Computed values

* Sn(NMe2)4 adsorbed on bare Cu(111), non-dissociative adsorption, θ = 0.67 nm⁻²: vdW-DF2 (remark: partly dissociated, with a bond stretched by over 18%; at best metastable, as a reacted form is lower in r2SCAN+rVV10) minimum N-Cu distance between adsorbate N and surface Cu 2.09 Å
* NH3/Cu2O(111) adsorption system with a bare substrate, non-dissociative adsorption, θ = 0.81 nm⁻²: r2SCAN+rVV10 minimum N-Cu distance between adsorbate N and surface Cu 1.91 Å, largest Δr(N–H) upon adsorption 0.006 Å